Computed values

Within optB88-vdW//rev-vdW-DF2, the reaction Ru(acac)2(CO)2* → Ru(acac)2(CO)* + CO* on Al-terminated RuAl(100) precovered with 14.9 Al per nm² (1.61 nm² cell, acac: acetylacetonate) (remark: the same calculation in rev-vdW-DF2 missed its lab check on clean surfaces' barriers; the program warned about an electronic state; an adsorbed state may be short-lived; the layer is metastable) is found to have an energy barrier for the surface reaction from the adsorbed initial state of 0.94 eV. Within RPBE//rev-vdW-DF2, SiH3N(CH3)2* → SiH2N(CH3)2* + H* on CoSi2(111), Si-terminated, 1.8 PF3 nm⁻² precoverage (supercell area of 1.12 nm²) (remark: the reactant is unbound in this method, so this means little) is found to have an energy barrier for the surface reaction from the adsorbed initial state of 0.50 eV. the reaction Ru(CH3)Cp(CO)2* → RuCp(CO)2* + CH3* on Ru(0001) precovered with 7.5 NH per nm² (supercell area of 1.59 nm²) was studied in RPBE//rev-vdW-DF2 (remark: the layer has a lower arrangement that the search missed; the reactant is unbound in this method, so this means little), where its energy barrier for the surface reaction from the adsorbed initial state equals 1.02 eV. Si2H6* → SiH3SiH2* + H* on Si-terminated C54-TiSi2(111) with preadsorbed C6H6 at 1.7 nm⁻² (supercell area of 1.82 nm²) was studied in r2SCAN+rVV10//rev-vdW-DF2 (remark: the same calculation in rev-vdW-DF2 missed its lab check on clean surfaces' barriers; an adsorbed state may be short-lived; it may split as it lands), where its energy barrier for the surface reaction from the adsorbed initial state equals 0.11 eV. the reaction Al(N(CH3)2)(hfac)* → Al(hfac)* + N(CH3)2* on Al/Cu-terminated η2-CuAl(001) (axes b < c < a) (hfac: hexafluoroacetylacetonate) was studied in optB88-vdW//rev-vdW-DF2 (remark: the same calculation in rev-vdW-DF2 missed its lab check; the saddle has no imaginary mode on a rigid slab), where its energy barrier for the surface reaction from the adsorbed initial state equals 1.08 eV. the reaction H2O* → OH* + H* on Ir(211) precovered with 1.8 CH2CHCH2 per nm² (1.09 nm² cell) was studied in RPBE//rev-vdW-DF2, where its energy barrier for the surface reaction from the adsorbed initial state equals 0.45 eV, its Ea,rev (from separately adsorbed products) equals 1.14 eV and its change in transition-state energy from the clean surface, with both energies relative to the gas equals 0.05 eV. the reaction Si3H8* → SiH3SiH2SiH2* + H* on Si-terminated MnP-type RhSi(011) (axes b < a < c) precovered with 4.4 PF3 per nm² (supercell area of 1.58 nm²) was studied in r2SCAN+rVV10//rev-vdW-DF2 (remark: the same calculation in rev-vdW-DF2 missed its lab check on clean surfaces' barriers; it may split as it lands; the saddle has no imaginary mode on a rigid slab; the top lies below the separated reactants or products), where its energy barrier for the surface reaction from the adsorbed initial state equals -0.08 eV. Within r2SCAN+rVV10//rev-vdW-DF2, the reaction Rh(MeCp)(chd)* → Rh(cyclo[CH2CHCHCHCHCH])(MeCp)* + H* on Rh(111) precovered with 1.3 (MeCp) per nm² (1.57 nm² cell, chd: 1,3-cyclohexadiene) (remark: the same calculation in rev-vdW-DF2 missed its lab check on clean surfaces' barriers; the slab's lower magnetic state isn't used) is found to have an energy barrier for the surface reaction from the adsorbed initial state of 0.66 eV and a change in transition-state energy from the clean surface, with both energies relative to the gas of 0.28 eV. Within RPBE//rev-vdW-DF2, the elementary step CHCHCC* + * → C2H2* + C2* on Al-terminated Ni2Al3(10-11) is found to have an energy barrier for the surface reaction from the adsorbed initial state of 1.28 eV. the reaction Mo(CH2CHCH2)Cp(CO)2* → Mo(CH2CCH2)Cp(CO)2* + H* on Mo(321) precovered with 10.8 H per nm² (supercell area of 1.67 nm²) was studied in RPBE//rev-vdW-DF2 (remark: an adsorbate's ring lies on the surface, and has nearly left its metal; the barrier may be too low, as DFT didn't follow the whole path; the reactant is unbound in this method, so this means little; the top lies below the separated reactants or products), where its energy barrier for the surface reaction from the adsorbed initial state equals -0.34 eV. the Pt(CH3)2(CO)2* → Pt(CH2)(CH3)(CO)2* + H* step on PtSi(011) with Si termination, axes b < a < c, and 17.7 Pt per nm² preadsorbed (supercell area of 1.58 nm²) was studied in RPBE//rev-vdW-DF2 (remark: an adsorbed state may be short-lived; it may split as it lands; the surface itself rearranges; only an estimate, as no saddle converged), where its energy barrier for the surface reaction from the adsorbed initial state equals 0.61 eV. the reaction Al(N(CH3)2)3* → Al(N(CH3)2)2* + N(CH3)2* on Al-terminated θ-CuAl2(001) precovered with 3.8 N(CH3)2 per nm² (supercell area of 1.83 nm²) was studied in r2SCAN+rVV10//rev-vdW-DF2 (remark: the same calculation in rev-vdW-DF2 missed its lab check on clean surfaces' barriers; the surface itself rearranges; the layer rearranges into a higher form than its reference, and a lower one may exist), where its energy barrier for the surface reaction from the adsorbed initial state equals 0.65 eV, its apparent activation barrier, referenced to the gas-phase reactant equals -0.09 eV and its change in transition-state energy from the clean surface, with both energies relative to the gas equals 1.74 eV. the surface reaction SiH2I2_ads → SiHI2_ads + H_ads on Ti5Si3(0001), Si/Ti termination was studied in rev-vdW-DF2 (remark: this method missed its lab check; the program warned about an electronic state; an adsorbate has partly split; the barrier may be too low, as DFT didn't follow the whole path; it probably has a faster way to split), where its energy barrier for the surface reaction from the adsorbed initial state equals 0.44 eV. Within optB88-vdW//rev-vdW-DF2, splitting of CHCHCHCHCCH* into CHCHCHCH* + CHC* on the mixed hafnium/nitrogen-terminated HfN(100) surface (remark: the same calculation in rev-vdW-DF2 missed its lab check; a much lower path may exist) is found to have an energy barrier for the surface reaction from the adsorbed initial state of 1.24 eV. SiHBr3* → SiHBr2* + Br* on the Si-terminated Mo5Si3(110) surface was studied in rev-vdW-DF2 (remark: this method missed its lab check), where its energy barrier for the surface reaction from the adsorbed initial state equals 0.33 eV and its apparent activation barrier, referenced to the gas-phase reactant equals -0.20 eV. Within r2SCAN+rVV10//rev-vdW-DF2, the reaction W(CH3)6* → W(CH3)5* + CH3* on Si-terminated tetragonal WSi2(112) precovered with 4.8 CH3 per nm² (supercell area of 1.24 nm²) (remark: the same calculation in rev-vdW-DF2 missed its lab check on clean surfaces' barriers; the layer rearranges into a higher form than its reference, and a lower one may exist) is found to have an energy barrier for the surface reaction from the adsorbed initial state of 1.23 eV, an apparent activation barrier, referenced to the gas-phase reactant of 0.85 eV and a change in transition-state energy from the clean surface, with both energies relative to the gas of 1.40 eV. Al(CH2CHCH2)I2* → Al(CH2CHCH2)I* + I* on the Al-terminated NiAl(100) surface was studied in optB88-vdW//rev-vdW-DF2 (remark: the same calculation in rev-vdW-DF2 missed its lab check), where its energy barrier for the surface reaction from the adsorbed initial state equals 0.10 eV and its apparent activation barrier, referenced to the gas-phase reactant equals -3.73 eV. the reaction Si2H6* → SiH3SiH2* + H* on Ru/Si-terminated CsCl-type RuSi(110) precovered with 14.4 Si per nm² (0.97 nm² cell) was studied in r2SCAN+rVV10//rev-vdW-DF2 (remark: the same calculation in rev-vdW-DF2 missed its lab check on clean surfaces' barriers), where its energy barrier for the surface reaction from the adsorbed initial state equals 0.67 eV and its apparent activation barrier, referenced to the gas-phase reactant equals 0.32 eV. the dissociation of adsorbed Ni(CH2CHCH2)2 into adsorbed Ni(CH2CHCH2) and CH2CHCH2 on the Ni/Si-terminated NiSi(111) surface bearing 5.2 Cl atoms per nm² (supercell area of 1.16 nm²) was studied in r2SCAN+rVV10//rev-vdW-DF2 (remark: the same calculation in rev-vdW-DF2 missed its lab check on clean surfaces' barriers; the layer rearranges into a higher form than its reference, and a lower one may exist; the search may have missed a lower arrangement of the layer), where its energy barrier for the surface reaction from the adsorbed initial state equals 0.17 eV and its apparent activation barrier, referenced to the gas-phase reactant equals -1.78 eV. the reaction Mo((CH3)3CN)2* → Mo((CH3)3CN)* + (CH3)3CN* on Mo/Si-terminated tetragonal MoSi2(110) was studied in optB88-vdW//rev-vdW-DF2 (remark: the same calculation in rev-vdW-DF2 missed its lab check), where its energy barrier for the surface reaction from the adsorbed initial state equals 1.39 eV. Within rev-vdW-DF2, the reaction Si3H8* → SiH3SiHSiH3* + H* on Ni-terminated δ-Ni2Si(100) (axes b < a < c) precovered with 13.4 Si per nm² (1.05 nm² cell) (remark: this method missed its lab check on clean surfaces' barriers) is found to have an energy barrier for the surface reaction from the adsorbed initial state of 0.45 eV and an apparent activation barrier, referenced to the gas-phase reactant of -0.17 eV. the reaction Al(CH3)3* → Al(CH3)2* + CH3* on Al/Rh-terminated RhAl(110) precovered with 3.0 PF3 per nm² (1.01 nm² cell) was studied in r2SCAN+rVV10//rev-vdW-DF2 (remark: the same calculation in rev-vdW-DF2 missed its lab check on clean surfaces' barriers; a bond is so stretched that an adsorbate may be little more than its pieces; an adsorbed state may be short-lived), where its energy barrier for the surface reaction from the adsorbed initial state equals 0.05 eV. Si2Cl6* dissociation to SiCl2SiCl3* and Cl* on the Co/Si-terminated CoSi(100) surface at a preadsorbed CO coverage of 3.4 nm⁻² (supercell area of 1.17 nm²) was studied in RPBE//rev-vdW-DF2 (remark: the reactant is unbound in this method, so this means little), where its energy barrier for the surface reaction from the adsorbed initial state equals 0.06 eV. Within RPBE//rev-vdW-DF2, the reaction SiCl2* → SiCl* + Cl* on Si-terminated Mo3Si(110) precovered with 4.4 Cl per nm² (supercell area of 1.35 nm²) is found to have an energy barrier for the surface reaction from the adsorbed initial state of 0.57 eV, an Ea,rev (from separately adsorbed products) of 0.64 eV and a change in transition-state energy from the clean surface, with both energies relative to the gas of 0.29 eV. Within r2SCAN+rVV10//rev-vdW-DF2, Si2Cl6* → SiCl2SiCl3* + Cl* on Si-terminated NbSi2(10-12) with 13.7 Si/nm² preadsorbed (supercell area of 1.53 nm²) (remark: the same calculation in rev-vdW-DF2 missed its lab check on clean surfaces' barriers; the layer has a lower arrangement that the search missed) is found to have an energy barrier for the surface reaction from the adsorbed initial state of 0.29 eV and an apparent activation barrier, referenced to the gas-phase reactant of -0.30 eV. SiF2CH3* → SiFCH3* + F* on Pt(111) was studied in optB88-vdW//rev-vdW-DF2 (remark: the same calculation in rev-vdW-DF2 missed its lab check), where its energy barrier for the surface reaction from the adsorbed initial state equals 1.68 eV. the reaction COH* → CO* + H* on Si-terminated ZrSi2(021) (axes c < a < b) was studied in rev-vdW-DF2 (remark: this method missed its lab check), where its energy barrier for the surface reaction from the adsorbed initial state equals 0.49 eV.